Calculated properties

At the DFT-r2SCAN level, an O atom (bonded to 3 In and 1 Zn; 3.13 Å from the defect) at an O vacancy (charge +2; the missing O was bonded to 4 In; nearest metals In at 2.0 Å, In at 2.2 Å, In at 2.3 Å, In at 2.3 Å and Ga at 3.4 Å) in amorphous mixed oxide of indium, gallium and zinc in the atomic proportions 10:1:1 (remark: not checked against measurements; a learned potential made the glass; without the cell's charged background, about 0.2 eV higher per unit of positive charge; with the core hole its sign may differ) shows an initial-state O 1s core-level binding energy shift relative to the O average in the defect-free film of -0.41 eV and an O 1s binding energy shift in the initial-state approximation, relative to the same atom without the defect of -0.40 eV. According to r2SCAN+rVV10, the band of the antisymmetric Hf-O stretch of O bonded to three Hf and Mo (mixed with the antisymmetric Mo-F stretch of F bonded to Hf and Mo; the lower in wavenumber of 2 such; one mode per cell) at the reacting site after the step O-H* + MoF6 → O-MoF5* + HF on hydroxylated monoclinic HfO2(-111), with 2.3 terminal OH and 2.3 bridging OH per nm² (1.3 nm² cell) (remark: such values missed their lab check in r2SCAN+rVV10; other bonds also changed, which the equation doesn't show; the product may have lower forms; less sure, as it couples to atoms that were held) has a vibrational frequency in the harmonic approximation of 417 cm^-1 and a harmonic freq. (deuterated, H → D) of 416 cm^-1.